DFT results

Q: What does r2SCAN give for FeAl3 in P4/mmm, #123?
A: The mean atomic volume is 13.6 Å³ per atom.

Q: What does HSE06 give for TiTcO4 in Pnc2, #30?
A: The calculated minimum direct band gap is 2.40 eV.